* HfIn2CdO6 (space group No. 187), on the lattice of MgIn2HfO6: PBE density of states within about 0.2 eV of the Fermi level 0.112 states/eV per atom
* MgCuO2 (space group Amm2), on the lattice of MgSnO2: PBE+D3(BJ) net magnetic moment 0.16 μB/atom
* HfSiC2 (space group No. 186), +3% uniaxial strain along [11-20]: PBEsol mean transverse strain -0.893 %
* Mn3Co3AsP2 (space group P-62m), +2.25% shear strain between [1-100] and [11-20]: PBE theoretical band gap 0.00 eV
* Cs2ClBr (space group No. 225): PBEsol (remark: without LO-TO splitting) highest zone-center phonon frequency 95 cm-1
* AgRb4Cl5 (space group No. 71): PBE0@PBE theoretical smallest direct gap 5.091 eV
* ScInO3 (space group No. 194): PBEsol lowest optical phonon at the zone centre (negative if imaginary) 69.32 cm⁻¹, mean electronic relative permittivity 4.681, long-wavelength refractive index (mean over directions) 2.163, birefringence (extraordinary less ordinary index) -0.014
* AlGaIn2Sb4 (space group No. 8): PBE elastic Debye temperature 220.6 K
* SiGe (space group No. 8): revTPSS (remark: doubtful: the gap is so narrow that the bands may be crossed or inverted) theoretical band gap 0.13 eV; vs experiment: Si0.5Ge0.5 (alloy, amorphous): optical gap 1.43 eV (film, hydrogenated a-Si,Ge:H, about 50 at.% Ge, magnetron sputtered, Tauc plot)
* VHfS4, atomically thin sheet, +1.6% uniaxial strain in its plane, at right angles to a shortest lattice vector: SevenNet-l3i5 (machine-learned potential) energy relative to the unstrained cell 1.350 meV/atom, uniaxial stress, positive in tension 0.792 N/m
* WO3 (space group Cmcm), +4.5% shear strain between [001] and [100]: GW (G0W0@PBE) theoretical smallest direct gap 2.422 eV; vs experiment: unstrained WO3 (P21/c): smallest direct gap 3.5 eV (direct optical gap, photoelectrochemical)
* Al3InP2As2 (space group No. 6), +0.8% biaxial strain in the (001) plane: PBE+D3(BJ) hole mass (harmonic mean over directions) 0.223 m_e, energy relative to the unstrained cell 1.421 meV/atom, mean in-plane stress, positive in tension 1.244 GPa
* GeSSe, atomically thin sheet: PBEsol mean distance to the nearest neighbour 2.463 Å, height between the outermost atoms 2.906 Å, lattice constant a 3.478 Å, mean distance from the Ge site to its 6 nearest neighbours 2.479 Å
* AuAgF4 (space group No. 140), -2% biaxial strain in the (001) plane: r2SCAN strain normal to the (001) plane 2.328 %
* Al3ScN4 (space group No. 156): PBEsol density 3.325 g/cm³, mean distance to the nearest neighbour 1.916 Å, lattice constant a 3.199 Å, lattice constant c 10.25 Å, mean distance from the Al site to its 4 nearest neighbours 1.920 Å
* Zn2SnGeO6 (space group R3), +3% uniaxial strain along [0001]: HSE06@PBE theoretical band gap 3.01 eV
* IrRuLi4O6 (space group No. 5): HSE06 largest spin moment on one atom 2.003 μB
* Pt2Hg2O7 (space group Fd-3m): MACE-MPA-0 (machine-learned potential) volume 12.7 Å³/atom
* WHfN2 (space group No. 187): vdW-DF-cx (remark: without LO-TO splitting) highest zone-center phonon frequency 580 cm-1
* Ga2MgGeN4 (space group No. 82), +0.75% biaxial strain in the (001) plane: PBEsol lowest optical phonon at the zone centre (negative if imaginary) 200.2 cm⁻¹
* OsFeSr2O6 (space group No. 123), P4/mmm order with 33% unlike pairs: LDA (remark: doubtful) density of states within about 0.4 eV of the Fermi level 0.441 states/eV per atom, largest spin moment on one atom 3.063 μB
* WS2, atomically thin sheet, +2% biaxial strain in its plane: PBEsol mean distance to the nearest neighbour 2.413 Å, height between the outermost atoms 3.092 Å, shortest distance from S to its first shell of neighbours 2.413 Å, longest distance from S to its first shell of neighbours 2.413 Å
* TaLiO3 (space group No. 15), -3% biaxial strain in the (100) plane, other dimensions held: MACE-MPA-0 (machine-learned potential) energy relative to the unstrained cell 12.54 meV/atom, mean in-plane stress, positive in tension -5.837 GPa
* Mo2TeS3 (space group No. 8), +2% uniaxial strain along [001]: PBE+D3(BJ) mean electron effective mass 0.61 m_e